First-principles data

When CuBaAs (P6_3/mmc) is calculated with PBEsol, the room-temperature resistivity is 64.0 μΩ-cm. We ran PBEsol on Sc2Ta2Os2Pt (I4/mmm) and found that its room-temperature resistivity is 16.0 μΩ-cm. We ran PBEsol on PtLaGe (I4_1md) and found that its room-temperature resistivity is 134.0 μΩ-cm.